Computed values

Formula	Symmetry	Method	Remark	Energy relative to the P-31m order with 67% unlike pairs [meV/atom]
ZrSn2S6	P-31c, no. 163	HSE06+D3	-	-0.489
TiSn2O6	P-31c, no. 163	MACE-MPA-0 (machine-learned potential)	doubtful: a label or description may not fit the structure that was computed	-55.65